{"compound": "orthorhombic Ba₃Sn₁₁", "space_group": "Immm, #71", "method": "DFT (r2SCAN)", "ε2^inter(0.5 eV)": 109, "ε2^inter(0.75 eV)": 58, "ε2^inter(1 eV)": 42, "ε2^inter(1.25 eV)": 34, "ε2^inter(1.5 eV)": 32, "ε2^inter(2 eV)": 26}
{"compound": "tetragonal VSeI", "space_group": "I-4m2, #119", "method": "r²SCAN+rVV10", "valence-band hole effective mass within the ab plane [m_e]": 5.5}
{"compound": "CaY2Pd2", "space_group": "P4/mbm", "method": "DFT (r2SCAN)", "400–700 nm absorption cross section per volume of a sphere in water in the small-particle limit [μm²/μm³]": 28, "700–1350 nm absorption cross section per volume of a sphere in water in the small-particle limit [μm²/μm³]": 6.0}
{"compound": "hexagonal GdNi₂Ga₃", "space_group": "P6/mmm, #191", "method": "DFT (r2SCAN)", "shortest Ni–Ga bond length [angstrom]": 2.49, "shortest Gd–Ni bond length [angstrom]": 3.01}